Simulation summary

Hg3SbO2F6 (R-3m)
functional: r2SCAN+rVV10
volume: 15.8 Å³ per atom

PdMg2Si (F-43m)
functional: DFT (r2SCAN)
mean absorption of a small sphere in water from 700 to 1350 nm: 3.9 μm² per μm³
mean absorption of a small sphere in water from 400 to 700 nm: 9.5 μm² per μm³